* La5Pt4AuAl15 (I4mm): DFT-r2SCAN states at the Fermi level 0.44 per eV per atom
* Ba5Bi3O11 (Amm2): DFT-r2SCAN states at the Fermi level 0.027 per eV per atom
* PdSiSb (P21/c): DFT-r2SCAN states at the Fermi level 0.070 per eV per atom
* CoRhPd4 (C2/m): DFT-r2SCAN states at the Fermi level 0.88 per eV per atom
* La5Cu19P12 (P-62m): DFT-r2SCAN states at the Fermi level 0.25 per eV per atom
* Ca3Rh4Sb4 (Immm): DFT-r2SCAN states at the Fermi level 0.66 per eV per atom
* Sr4NiSn8 (Pmm2): DFT-r2SCAN states at the Fermi level 0.54 per eV per atom
* CaY15O24 (C2): DFT-r2SCAN states at the Fermi level 0.35 per eV per atom
* InZrTe2 (P-3m1): r2SCAN+rVV10 states at the Fermi level 0.40 per eV per atom
* TlMnZrTe3 (Cmcm): r2SCAN+rVV10 states at the Fermi level 0.35 per eV per atom
* Ta3Fe8Ga (P3m1): DFT-r2SCAN states at the Fermi level 0.56 per eV per atom
* La3GeSe2 (Immm): r2SCAN+rVV10 states at the Fermi level 0.33 per eV per atom